Simulation summary

| Formula | Symmetry | Theory | Remark | Result |
|---|---|---|---|---|
| monoclinic K3PrTm2Se6 | C2/m, #12 | r²SCAN+rVV10 | - | electron effective mass 0.53 electron masses |
| monoclinic Ni8SiB2 | C2/m, #12 | r2SCAN | - | states at the Fermi level 0.56 per eV per atom |
| monoclinic Ca2LaBiO6 | P21/c, #14 | r2SCAN | - | mean Bader basin volume (Ca) 12.4 Å³; mean Bader basin volume (La) 18.6 Å³; mean Bader basin volume (Bi) 12.6 Å³; mean Bader basin volume (O) 15.3 Å³ |
| trigonal Sr2TeCl2 | P-3m1, #164 | r²SCAN+rVV10 | - | volume 31.6 Å³ per atom |
| orthorhombic CsLiAgCl3 | Cmcm, #63 | r²SCAN+rVV10 | - | distance to the next valence band 0.00 eV |
| FeBO3 | P21/c | r²SCAN+U | - | electron mass (at 3° from a) 28 m_e; electron mass (at 3° from the normal to the ab plane) 40 m_e; electron mass (along b) 48 m_e |
| tetragonal FePd4Cu5 | P4/mmm, #123 | r2SCAN | - | reflectance (450 nm) 60 %; reflectance (550 nm) 63 %; reflectance (633 nm) 62 %; reflectance (650 nm) 63 % |
| tetragonal BaCoAgP | P4/nmm, #129 | r2SCAN | - | plasma frequency 3.50 eV; rms Fermi velocity 4.30 ×10⁵ m/s; resistivity times mean free path 19.8 ×10⁻¹⁶ Ω m²; lowest plasma frequency 1.17 eV; highest plasma frequency 4.21 eV; resistivity times mean free path along best axis 14.0 ×10⁻¹⁶ Ω m² |
| tetragonal Hf4GaGe7 | I-4m2, #119 | r2SCAN | - | states at the Fermi level 0.23 per eV per atom |
| La4GeTe3 | Cmmm | r²SCAN+rVV10 | - | interband ε2 (0.5 eV) 11; interband ε2 (0.75 eV) 5.9; interband ε2 (1 eV) 2.5; interband ε2 (1.25 eV) 2.6; interband ε2 (1.5 eV) 5.7; interband ε2 (2 eV) 6.1 |
| orthorhombic YAu2Ge | Cmcm, #63 | r2SCAN | - | permittivity at 633 nm (ε1) 12; permittivity at 633 nm (ε2) 24 |
| orthorhombic BaIn3Sn | Imm2, #44 | r2SCAN | metallic, and in good metals electrons carry most of the heat | bulk over shear modulus 3.85; longitudinal sound speed 2.89 km/s; transverse sound speed 1.27 km/s; mean sound speed 1.43 km/s; Debye temperature 136 K; minimum lattice thermal conductivity 0.31 W/(m K) |
| orthorhombic NdPdGa | Pnma, #62 | r2SCAN | - | electrons per atom (filled shells, Ga 4p) 2.2; band centre from the Fermi level (filled shells, Ga 4p) -2.32 eV |
| K2Pb2TeS2 | C2/m | r²SCAN+rVV10 | - | hole mass (along b) 0.31 m_e; hole mass (at 25° from [101]) 4.1 m_e; hole mass (at 6° from [10−1]) 23 m_e |
| rhombohedral ZrTiNi2 | R-3m, #166 | r2SCAN | - | permittivity at 633 nm (ε1) 2.1; permittivity at 633 nm (ε2) 23 |
| monoclinic C4H5DyN2O7S | P21/c, #14 | r²SCAN+rVV10 | - | elastic constant (C46) -0.9 GPa |
| SrAcMo2O8 | I-4m2 | r²SCAN+U | - | volume 17.1 Å³ per atom |
| trigonal Ca6N3HBr2 | P-3m1, #164 | r2SCAN | - | hole mass (in the ab plane) 4.5 m_e |
| tetragonal Ca2Rh5GaP2 | P4/mbm, #127 | r2SCAN | - | unscreened plasma energy of free electrons 3.32 eV; least unscreened plasma energy over polarisations 1.90 eV; lowest plasmon 18.01 eV; sunlight absorbed by an opaque piece 46 %; daylight through a 10 nm film 26 %; width of hyperbolic range 0.00 eV |
| monoclinic SrIr2Sb2 | P21/m, #11 | r2SCAN | - | permittivity at 633 nm (ε1) -4.4; permittivity at 633 nm (ε2) 14 |
| Ni2Pt2GeSi | P4mm | r2SCAN | - | formation energy -0.51 eV per atom |
| monoclinic NaPaBr4 | C2/m, #12 | r²SCAN+rVV10 | - | sizes of spin moments (with spin-orbit coupling, Pa) 1.39 μB; net spin moment (with spin-orbit coupling) 1.94 μB per formula unit |
| tetragonal Rh3SnB | P4/mbm, #127 | r2SCAN | - | plasma frequency 1.23 eV; rms Fermi velocity 2.34 ×10⁵ m/s; resistivity times mean free path 84.8 ×10⁻¹⁶ Ω m²; lowest plasma frequency 1.03 eV; highest plasma frequency 1.32 eV; resistivity times mean free path along best axis 75.2 ×10⁻¹⁶ Ω m² |
| trigonal NaTlTiCl6 | P312, #149 | r²SCAN+rVV10 shifted to the HSE06 gap | - | refractive index at long wavelengths 1.97; electronic permittivity 3.88; refractive index at 589 nm 2.12; birefringence at long wavelengths 0.029; birefringence at 589 nm 0.051; onset of direct absorption at 1 per μm 2.65 eV |